DFT results

* CH₃CH₂CHC* → CH₃CHCHC* + H* on Si-terminated TiSi(210) (b < c < a): RPBE//rev-vdW-DF2 activation barrier relative to the adsorbed reactant 0.45 eV
* an O vacancy with added H near the interface of amorphous Al2O3 on amorphous In3GaZn2O8, 2.6 Å into the amorphous In3GaZn2O8 from interface 1: DFT-HSE06 (remark: one site in one model; the passivant doesn't stay bonded at the defect; includes a wider rearrangement of the stack; its depth differs with its charge; not checked against measurements) energy released on binding a free H atom, with the Fermi level at the conduction-band minimum of amorphous In₃GaZn₂O₈ 3.21 eV
* HfZrO4 in Pc, interstitial H next to interstitial O, polar orthorhombic phase, Hf and Zr in alternate (001) planes, charge +1, at a 3-fold site of O, C1 symmetry, atom: the defect's H, with 1 O and 1 Hf as neighbours: DFT-r2SCAN bond angle θ(O-H-Hf) 61 °, H...O separation to the closest acceptor toward which the O-H bond is directed 2.12 Å, O···O separation in the O–H···O contact with the nearest acceptor that the bond faces 2.72 Å, ∠O–H···O (nearest acceptor faced by O–H) 119 °
* an isolated pair of neutral Ar and Hf atoms, lowest electronic state found, relative to the separate atoms: scalar-relativistic r2SCAN (remark: not checked against measurements; lacks spin-orbit coupling, which matters here) pair interaction energy at an interatomic distance of 2.8 Å 0.272 eV, pair interaction energy at an interatomic distance of 3 Å 0.171 eV, pair interaction energy at an interatomic distance of 3.25 Å 0.104 eV, pair interaction energy at an interatomic distance of 3.5 Å 0.061 eV